First-principles data

C2H2N2S2 (#61) / r2SCAN+D3(BJ) (remark: without LO-TO splitting) / highest Γ-point phonon frequency: 3191 cm⁻¹
SnCd3Se4 (#13) / PET-OMat-S (machine-learned potential) / transverse sound velocity vt of the polycrystalline aggregate: 1.949 km/s / ΘD (elastic): 222.5 K